Calculated properties

1. Ta2PdSe6 [C2/m], atomically thin sheet, 2 layers thick: r2SCAN+D3(BJ) mean NN distance 2.527 Å, thickness between the outermost atoms 10.09 Å, mean interlayer distance 6.233 Å
2. MgZnAl4O8 [F-43m], neutral Zn-on-Al antisite, 28-atom cell, from the pure elements: MACE-MPA-0 (machine-learned potential) E_form 5.62 eV
3. CdSbS2Br [C2/m], (010) facet, t_film = 3.9 Å: r2SCAN+D3(BJ) ionization potential (IP) 6.49 eV
4. Ti3Pb [P63/mmc], (0001) facet, t_film = 7.1 Å: PBE calculated E_gap 0.00 eV
5. MgCd3Se2Te2 [P3m1]: PBE lattice parameter a 4.504 Å, cell parameter along the c axis 14.66 Å, mass density 4.993 g cm⁻³, mean NN distance 2.718 Å, shortest nearest-neighbor distance 2.599 Å
6. Ba3Al2Si2 [Immm], (100) facet, t_film = 4.3 Å: r2SCAN+rVV10 workfunction 2.48 eV
7. SrB6 [Pm-3m], La substituting for Sr, 1 in 8: PBEsol energy of substitution -1.03 eV
8. Ba3P [P-31m]: optB88-vdW D(E) averaged from about 0.4 eV below to about 0.4 eV above E_F 1.280 states/eV per atom
9. Cu2GaScO4 [P-3m1]: PBE calculated largest spacing between adjacent energy levels near the Fermi level 1.088 eV, calculated gap between the highest occupied and lowest unoccupied levels 1.088 eV
10. ZrTaNb2N4 [P3m1], Bi dopant on a Nb site (Bi_Nb) (site 1 of 2), biaxial ε_∥ = -2.4% on (0001), doping level 1/8: LDA D(E) averaged from about 0.4 eV below to about 0.4 eV above E_F 0.242 states/eV per atom
11. chalcopyrite CuInS2, (110) facet, t_film = 5.8 Å: PBE (remark: doubtful: it includes the strain energy of another functional's geometry) surface energy γ 0.40 J/m2
12. ordered InP0.4Sb0.6 [Imm2]: PET-MAD-S 1.6 (machine-learned potential) lowest optical-branch frequency at the BZ center (negative for an imaginary mode) 40.16 1/cm
13. Ti3Nb3Al2C4 [P-3m1]: PBE D(E) averaged from about 0.4 eV below to about 0.4 eV above E_F 0.317 states/eV per atom
14. zinc-blende HfC [F-43m], Ga substituting for Hf, 1 in 16: LDA calculated gap between the highest occupied and lowest unoccupied levels 0.000 eV
15. ordered Sn0.125Ge0.75Si0.125 [P3m1], Ga dopant on a Si site (Ga_Si), 1 of 4 replaced: r2SCAN lattice parameter a 4.056 Å, cell parameter along the c axis 13.44 Å, average distance from the dopant site to its 4 nearest neighbors 2.447 Å, volume change per atom 0.217 %
16. CuO, (101) film, about 10 Å thick, with S for the outermost O: RPBE+D3 calculated E_gap 0.00 eV